First-principles data

Formula	Case	Method	Remark	Result
RuAl (CsCl prototype), Σ5 (310)[001] symmetric tilt GB, Ag on Al site	0.84 nm² per solute atom	r2SCAN	not checked against measurements	E_seg at the most stable segregation site, relative to a substitutional site in bulk RuAl (negative if bound) -1.67 eV
Cl substituting for Ru at the coincidence interface of RuAl(110) with N-terminated TiN(111)	Ru replaced by a solute atom 1.3 Å from the interface, coverage one solute per 1.64 nm², 13 and 21 surface cells matched, relative rotation 11.3°, TiN strained 1.7% and -1.2%	r2SCAN	not checked against measurements; an idealized interface, with no sites tried inside the TiN	solute binding energy relative to a substitutional site in bulk RuAl, negative if bound -1.69 eV
Cl occupying Ru sites at the coincidence-lattice interface of RuAl(110) against Si-terminated SiC(111) of the 3C polytype	areal solute density 1/1.64 nm⁻², commensurate 13:20 surface cells, θ = 16.1°, ε(SiC) = 0.8%, -1.3%	r2SCAN	not checked against measurements; an idealized interface, with no sites tried inside the SiC; the host has moments that may be an artifact	E_seg at the most stable segregation site, relative to a substitutional site in bulk RuAl (negative if bound) -1.89 eV
P substituting for Al at the metastable form of the coincidence interface of RuAl(110) with O-terminated α-quartz SiO2(0001)	one solute atom per 1.26 nm², matched at 10:6 surface cells, rotated by 0°, SiO2 strained by 1.1% and -1%	PBEsol	not checked against measurements; an idealized interface, with no sites tried inside the SiO2; the partner has distorted; the clean interface may be only metastable; the interface was relaxed in a higher electronic state	E_seg at the most stable segregation site, relative to a substitutional site in bulk RuAl (negative if bound) -0.43 eV
Si substituting for Al at the coincidence interface of RuAl(110) with Ta-terminated WC-type TaN(0001)	one solute atom per 1.51 nm², matched at 6:10 surface cells, rotated by 24.7°, TaN strained by 1.6% and -0.5%	RPBE	not checked against measurements; an idealized interface, with no sites tried inside the TaN	E_seg at the most stable segregation site, relative to a substitutional site in bulk RuAl (negative if bound) -0.23 eV